Simulation summary

an N dangling bond (backed by two Si and one Ga) near the interface of Si3N4 on the polar faces of GaN, 1.3 Å into the amorphous Si3N4 from interface 1, the Ga face, (0001), of GaN against Si3N4, total charge 0, reaction: N-H + H′2 → N-H′ + HH′
functional: DFT-r2SCAN
remark: one path at one site in one model; an end point may not be fully relaxed; more than one step, with one saddle converged; the path dips below its end; not checked against measurements
activation energy for the reverse reaction, E$_{a}$,r: 1.16 eV

Ru(acac)3 adsorbed on Ru(0001) precovered with 5.0 O per nm², 1.59 nm² cell, acac: acetylacetonate
functional: rev-vdW-DF2
Bader charge on the adsorbate (net): -0.73 e
work function change upon adsorption, ΔΦ: -1.50 eV
harmonic ν$_{max}$ of the adsorbate: 3107 cm⁻¹

rutile germanium dioxide, (As$_\text{Ge}$–N$_\text{O}$) defect complex, charge 0, atom: Ge with 1 N at 1.86 Å and 5 O at 1.90 to 1.96 Å, 1.9 Å from the defect
functional: PBEsol ΔSCF on r²SCAN geometries
remark: such values missed their lab check
Ge 2p core-level binding energy shift from the defect-free crystal: -0.39 eV

heavily germanium-doped 3C-SiC (F-43m, doping concentration 3.0×10²¹ cm⁻³, 6.25% Si-site substitution), neutral dopants on a regular lattice, r2SCAN cell of the dopant-free crystal, SOC off
functional: LAK on r²SCAN geometries
remark: not checked against measurements
E$_{V}$(doped) − E$_{V}$(undoped) with the host cores aligned: 0.020 eV
unfolded weight at the valence band edge E$_{v}$: 98 %
Ge contribution to the valence band maximum: 2.6 %
change in CBM energy due to doping, with the host atom cores as reference: 0.040 eV
unfolded spectral weight of the conduction band minimum: 99 %
Ge character of the CBM: 4.8 %

reaction Al(CH3CH(CH2)CH3)3* → Al(CH3CH(CH2)CH3)2* + CH3CH(CH2)CH3* on Al-terminated θ-CuAl2(001) precovered with 1.6 CH3CH(CH2)CH3 per nm², slab area 1.83 × 10⁻¹⁴ cm² per cell
functional: harmonic transition-state theory on RPBE//rev-vdW-DF2
remark: counts from the reactant's rearranged layer; the top may be too high, as its layer is in a higher form than the reactant's; no saddle, as the path falls straight to the products; may be too fast, as any rise to the separated fragments isn't counted
log10 of the reactive sticking probability at 300 °C, assuming no blocking by the layer: -16.1

6-cation-layer rutile (P42/mnm) TiO$_{2}$(100) slab in vacuum, in-plane lattice: relaxed, reference area: as cut, surfaces: bare
functional: HSE06 on r²SCAN+rVV10 geometries
remark: not checked against measurements
E$_{surf}$ (mean of both faces): 0.73 J/m²
magnitude of the vacuum-level step across the film: 0.01 eV

amorphous Si$_{3}$N$_{4}$, surface groups: 4.3 NH$_{2}$/nm² + 4.3 NH/nm², reaction N-H* + HfCp(NMe2)3 → N-Hf(C5H5)(NMe2)2* + HNMe2 (HfCp(NMe2)3 = (cyclopentadienyl)tris(dimethylamido)hafnium) at a full inhibitor layer of acetic acid (bound by AcOH + NH2* → C2H3O2* + NH3; 4.3 per nm²), less one molecule per cell,, 1.16 nm² of surface per supercell
functional: r²SCAN+rVV10
remark: one patch of a glass that a learned potential made; the slab has a lower form
TS H···N distance, shorter reacting contact: 1.18 angstrom
longer reacting H–N bond distance at the saddle point: 1.54 angstrom
TS Hf···N distance, shorter reacting contact: 2.21 angstrom
longer reacting Hf–N bond distance at the saddle point: 3.72 angstrom

the gas-phase dissociation GaCpMe⁺ → GaMe + Cp⁺
functional: ωB97M-V//ωB97X-D3(BJ)
remark: not checked against measurements
dissociation energy at 0 K: 4.16 eV

R3c-LiTaO$_{3}$, 180° wall on (10$\bar{1}$0), X domain wall under a biaxial strain of -3% normal to the polar axis
functional: DFT-r2SCAN
remark: not checked against measurements
domain wall energy: 115.7 mJ/m²
domain-wall migration barrier per unit area: 27.8 mJ/m²
difference in polarization between the domains on either side of the wall: 137.3 μC/cm2

H-terminated Si$_{0.5}$Ge$_{0.5}$(100)-(2×1) (one H per dimer atom), reaction Si-H* + SiHCl3 → Si-Cl* + SiH2Cl2, at a gas pressure of 10 Pa, in a 1.22 nm² simulation cell
functional: transition-state theory on rev-vdW-DF2//r²SCAN+rVV10
remark: this method missed its lab check on sticking probabilities; one random arrangement of the alloy; with estimated vibrations
log k (base 10, k in s⁻¹) for the surface reaction from the adsorbed state at 250 °C: -1.8

(111) surface of silicon with one Cl atop every top-layer Si atom, etch step (*Si)SiCl3 + *Si-Cl → *Si-*Si + SiCl4(g), where the two that stay were already bonded before the step (SiCl4 leaving, with a neighbour's Cl; once the site has reacted with 2 HCl), periodic surface cell, 1.15 nm² in area
functional: r²SCAN+rVV10
remark: this method missed its lab check on desorption; includes the strain of a crowded layer
reaction energy including product desorption: 0.02 eV

reaction Mo(N(CH3)2)2* → Mo(N(CH3)2)* + N(CH3)2* on Mo/N-terminated β-Mo2N(001)
functional: harmonic transition-state theory on RPBE//rev-vdW-DF2
remark: the saddle has no imaginary mode on a rigid slab; an earlier saddle may be higher
log10 of the forward rate constant in s⁻¹ at 200 °C: -0.5
log10 of the forward rate constant in s⁻¹ at 300 °C: 1.9
log10 of the forward rate constant in s⁻¹ at 400 °C: 3.5
lg(k$_{rev}$/s⁻¹) at 300 °C, site-normalised, unit coverages: 9.3

tetragonal pentamolybdenum trisilicide [I4/mcm], chlorine displaced off-center from the molybdenum lattice site, Mo 4b site
functional: PBEsol + defect scattering theory
remark: not checked against measurements
average residual resistivity per at.% over crystal directions, dilute limit: 55.4 μΩ cm per at.%

La in place of Hf paired with a vacancy of O at the 180° domain wall on (010) in polar orthorhombic (Pca21) HfO2, with the tetragonal pattern reversed and the polar layers in register, which is locally Pbca, charge +1, defect at (0, 0, 0) and (0.25, -0.25, 0.25) of the non-polar parent's cell, 3-fold O site, one defect per 53 Å² of wall, wall moving with oxygen crossing the cation plane
functional: HSE06 on r²SCAN+rVV10 geometries
remark: not checked against measurements
domain-wall motion barrier without the defect, for the same wall area: 0.930 eV

isolated neutral Mn–Tl diatomic system, lowest unrestricted SCF solution located
functional: scalar-relativistic Hartree-Fock
remark: unlike r2SCAN's
N↑ − N↓ at 0.9 Å separation: 2
N↑ − N↓ at 1 Å separation: 4
N↑ − N↓ at 1.3 Å separation: 8
N↑ − N↓ at 1.4 Å separation: 8
N↑ − N↓ at 1.5 Å separation: 8
N↑ − N↓ at 1.6 Å separation: 8

gaseous SiCpCl, name: chloro(cyclopentadienyl)silicon
functional: r²SCAN-D4//ωB97X-D3(BJ)
remark: not checked against measurements
first vertical ionization energy: 8.70 eV
adiabatic ionization potential: 7.85 eV
adiabatic electron affinity including structural rearrangement of the anion: 0.66 eV
anion vertical detachment energy (after anion rearrangement): 1.43 eV